Calculated properties

[DFT-PBE] As4 B2 Ga3 Sb1 (R3m, #160), +1% biaxial strain in the (0001) plane: lattice constant a = 3.910 Å, lattice constant c = 47.95 Å, density = 5.119 g/cm³, mean distance to the nearest neighbour = 2.297 Å, shortest distance from B to its first shell of neighbours = 2.080 Å, longest distance from B to its first shell of neighbours = 2.342 Å